DFT results

HSE06 gives the rubidium cobalt fluoride Rb2CoF6 in Fm-3m a calculated minimum direct band gap of 4.00 eV.